With r2SCAN+rVV10, we obtain for Tl₃InAs₂ [Ibam, orthorhombic] a theoretical density of 8.40 g/cm³, a cohesive energy (E_coh) of 2.67 eV per atom and an electronic density of states at the Fermi level N(E_F) of 0.22 per eV per atom.

With DFT-r2SCAN, we obtain for a NbZn(110) slab [P4/mmm, tetragonal] a surface energy per unit area of 2.10 J/m2.